DFT results

With HISS, we obtain for rock-salt ScP in Fm-3m an ω_max(Γ) of the simulation cell of 332.2 1/cm.

With DFT-PBEsol, we obtain for Na2SnZrS4 in P2/m an ω_max(Γ) of the simulation cell of 295.5 1/cm.

With DFT-r2SCAN, we obtain for HfZrGe2O8 in I-4m2 an ω_max(Γ) of the simulation cell of 915.0 1/cm and an energy of mixing ΔE_mix (reference states: ZrGeO4 and HfGeO4, both in space group I41/amd) of 0.221 meV per atom.

Calculations on YScBi2O8 in P2 with DFT-r2SCAN yield an ω_max(Γ) of the simulation cell of 663.6 1/cm and an energy of mixing ΔE_mix (reference states: YBiO4 and ScBiO4, both in space group P2/c) of 25.10 meV per atom.

Calculations on LiSrCuCl3F3 in P1 with DFT-r2SCAN (remark: not the ground state) yield an ω_max(Γ) of the simulation cell of 441.2 1/cm and a highest spin moment of any atom of 1.008 Bohr magnetons.

Calculations on CdSe in P3221 with r2SCAN+D3(BJ) yield an ω_max(Γ) of the simulation cell of 203.0 1/cm.

Calculations on TaIrCoAl in R3m (-1% biaxial strain in the (110) plane) with DFT-r2SCAN yield an ω_max(Γ) of the simulation cell of 323.5 1/cm, a highest spin moment of any atom of 1.647 Bohr magnetons, a strain energy of 3.917 meV per atom and a mean in-plane stress (negative in compression) of -4.474 GPa.

With SevenNet-0 (machine-learned potential), we obtain for Lu4Pd3PtP4 in Fmm2 an ω_max(Γ) of the simulation cell of 322.1 1/cm and an energy of mixing ΔE_mix (reference states: LuPtP and LuPdP, both in space group P-6m2) of -2.755 meV per atom.